Within RPBE, the (010) face of Pr3PtP2 in Cmcm (remark: on the Pr side of (010), nearest to Pr and Pt) is found to have an E_a(H2(g) dissociative adsorption, RPBE) of 0.24 eV and a RPBE energy of the H2 dissociation transition state relative to the gas-phase molecule and clean surface of 0.24 eV.
The (112) face of LaCuGa3 in I4mm was studied in RPBE, where its E_a(H2(g) dissociative adsorption, RPBE) equals 0.69 eV, its RPBE energy of the H2 dissociation transition state relative to the gas-phase molecule and clean surface equals 0.69 eV and its final-state energy E_FS for H2 dissociation (adjacent fragments, RPBE) equals -0.13 eV.
The (131) face of Ti2WC3 in C2/m was studied in RPBE, where its E_a(H2(g) dissociative adsorption, RPBE) equals 0.82 eV, its RPBE energy of the H2 dissociation transition state relative to the gas-phase molecule and clean surface equals 0.82 eV and its final-state energy E_FS for H2 dissociation (adjacent fragments, RPBE) equals 0.78 eV.
The (10-14) face of ScWC2 in R-3m was studied in RPBE, where its E_a(H2(g) dissociative adsorption, RPBE) equals 0.77 eV, its RPBE energy of the H2 dissociation transition state relative to the gas-phase molecule and clean surface equals 0.77 eV and its final-state energy E_FS for H2 dissociation (adjacent fragments, RPBE) equals -0.26 eV.
The (010) face of TiNbSi3Sb in Cmcm was studied in RPBE (remark: on (010), nearest to Nb), where its E_a(H2(g) dissociative adsorption, RPBE) equals 1.26 eV, its RPBE energy of the H2 dissociation transition state relative to the gas-phase molecule and clean surface equals 1.26 eV and its final-state energy E_FS for H2 dissociation (adjacent fragments, RPBE) equals 0.93 eV.